Calculated properties

SnGeO4 in Pmn21, neutral Sn vacancy, 24-atom cell by mBJ -> net spin moment of the cell 4 μB, largest spin moment on one atom 0.782 μB
WMoO₆ in P4mm, V_Mo⁰, 32-atom simulation cell by GGA-PBE (remark: doubtful: the moment doesn't fit the electron count, so bands are partly filled on this k-mesh) -> net spin moment of the cell 0.898 μB, largest spin moment on one atom 0.139 μB